* Al2GaN2P [P3m1], neutral P interstitial, 24-atom supercell, elemental reference states: r2SCAN meta-GGA E_f 4.14 eV
* Sc7YN8 [Fm-3m], neutral Sc vacancy (site 2 of 2), 32-atom supercell, elemental reference states: PET-MAD-S 1.6 (machine-learned potential) E_f 9.65 eV